Sr$_{23}$SiO$_{24}$ [Cm, no. 8]
functional: DFT-r2SCAN
shear modulus: 44 GPa
Young's modulus E: 112 GPa

Hf$_{2}$TaNbC$_{4}$ [I$\bar{4}$m2, no. 119]
functional: DFT-r2SCAN
shear modulus: 215 GPa
Young's modulus E: 516 GPa

ThZnAsN [R$\bar{3}$m, no. 166]
functional: DFT-r2SCAN
shear modulus: 54 GPa
Young's modulus E: 138 GPa

BaCaPd$_{4}$Si$_{4}$ [P4/mmm, no. 123]
functional: DFT-r2SCAN
shear modulus: 34 GPa
Young's modulus E: 88 GPa

Co$_{5}$Ni$_{3}$Pt$_{7}$ [Cmmm, no. 65]
functional: DFT-r2SCAN
shear modulus: 96 GPa
Young's modulus E: 251 GPa

WIr$_{2}$ [P2$_{1}$/m, no. 11]
functional: DFT-r2SCAN
shear modulus: 209 GPa
Young's modulus E: 528 GPa

Ba$_{2}$TaAs$_{3}$ [Pnma, no. 62]
functional: r²SCAN+rVV10
shear modulus: 22 GPa
Young's modulus E: 57 GPa

PbInTe$_{2}$ [R$\bar{3}$m, no. 166]
functional: r²SCAN+rVV10
shear modulus: 17 GPa
Young's modulus E: 46 GPa

BaAuSi [P6$_{3}$/mmc, no. 194]
functional: DFT-r2SCAN
shear modulus: 26 GPa
Young's modulus E: 68 GPa

Mo$_{2}$O$_{5}$F$_{2}$ [P1, no. 1]
functional: r²SCAN+U+rVV10
shear modulus: 26 GPa
Young's modulus E: 57 GPa

Heusler Au$_{2}$CuAl
functional: DFT-PBEsol
shear modulus: 29 GPa
Young's modulus E: 82 GPa

Ti$_{2}$FeAl$_{3}$ [P6$_{3}$/mmc, no. 194]
functional: DFT-r2SCAN
shear modulus: 99 GPa
Young's modulus E: 235 GPa

TiMnGe [Pnma, no. 62]
functional: DFT-r2SCAN
shear modulus: 81 GPa
Young's modulus E: 198 GPa

Ca$_{5}$V$_{3}$O$_{13}$ [P$\bar{1}$, no. 2]
functional: r²SCAN+U
shear modulus: 32 GPa
Young's modulus E: 84 GPa

Cu$_{2}$ZnSnTe$_{3}$Se [Cm, no. 8]
functional: r²SCAN+rVV10
shear modulus: 24 GPa
Young's modulus E: 64 GPa

GaIrTe4 [P2/m]
functional: r²SCAN+D4
shear modulus: 29 GPa
Young's modulus E: 74 GPa

Y$_{5}$Os$_{3}$ [P4/ncc, no. 130]
functional: DFT-r2SCAN
shear modulus: 37 GPa
Young's modulus E: 98 GPa

Na$_{7}$EuBe$_{8}$SiO$_{4}$(AsO$_{4}$)$_{7}$ [P1, no. 1]
functional: DFT-r2SCAN
shear modulus: 40 GPa
Young's modulus E: 100 GPa

MgAu2InSn2 [P-4m2]
functional: DFT-r2SCAN
shear modulus: 28 GPa
Young's modulus E: 75 GPa

FeAl12Mo11O36 [Cm]
functional: r²SCAN+U
shear modulus: 62 GPa
Young's modulus E: 162 GPa

Fe$_{5}$Ni$_{6}$Ga [P$\bar{3}$m1, no. 164]
functional: DFT-r2SCAN
shear modulus: 46 GPa
Young's modulus E: 128 GPa

hydrogen silsesquioxane (H$_{2}$Si$_{2}$O$_{3}$) [R$\bar{3}$, no. 148]
functional: r²SCAN+D4
shear modulus: 7 GPa
Young's modulus E: 18 GPa

Hf6TeO14 [P-1]
functional: DFT-r2SCAN
shear modulus: 83 GPa
Young's modulus E: 212 GPa

VCoAs [F$\bar{4}$3m, no. 216]
functional: DFT-r2SCAN
shear modulus: 71 GPa
Young's modulus E: 186 GPa

CsInW$_{2}$O$_{8}$ [P$\bar{3}$m1, no. 164]
functional: DFT-r2SCAN
shear modulus: 18 GPa
Young's modulus E: 44 GPa

Hf$_{2}$SbAs [P6$_{3}$/mmc, no. 194]
functional: DFT-r2SCAN
shear modulus: 65 GPa
Young's modulus E: 165 GPa

Ca$_{7}$Mn$_{16}$BeAs$_{16}$ [Cm, no. 8]
functional: DFT-r2SCAN
shear modulus: 37 GPa
Young's modulus E: 91 GPa

SnGe$_{2}$O$_{6}$ [P4$_{2}$/mnm, no. 136]
functional: DFT-r2SCAN
shear modulus: 126 GPa
Young's modulus E: 320 GPa

ScHf$_{3}$N$_{4}$Te$_{2}$ [P$\bar{3}$m1, no. 164]
functional: DFT-r2SCAN
shear modulus: 62 GPa
Young's modulus E: 159 GPa

Sb$_{2}$TeSe$_{2}$ [R$\bar{3}$m, no. 166]
functional: r²SCAN+rVV10
shear modulus: 21 GPa
Young's modulus E: 53 GPa

WAlCN [P6$_{3}$mc, no. 186]
functional: DFT-r2SCAN
shear modulus: 240 GPa
Young's modulus E: 577 GPa

Sc$_{6}$InGa [Fm$\bar{3}$m, no. 225]
functional: DFT-r2SCAN
shear modulus: 44 GPa
Young's modulus E: 109 GPa